Computed values

| Compound | Space group | Method | net magnetic moment μ [Bohr magnetons per atom] |
|---|---|---|---|
| Cs2NaGaF6 | R-3m | DFT (r2SCAN) | 0.0 |
| K2NiO3 | Immm | r²SCAN+rVV10 | 0.0 |
| NpMnB4 | Cmmm | DFT (r2SCAN) | 0.0 |
| AgMnCl3 | Pm-3m | r²SCAN+U | 0.0 |
| AgIrF6 | P4_2/mcm | DFT (r2SCAN) | 0.0 |
| Tl4PbSe3 | I4/mcm | DFT (r2SCAN) | 0.0 |
| GdSc2Ge2 | I4/mmm | DFT (r2SCAN) | 1.6 |
| Ti2VCo3 | P6_3/mmc | DFT (PBEsol) | 0.0 |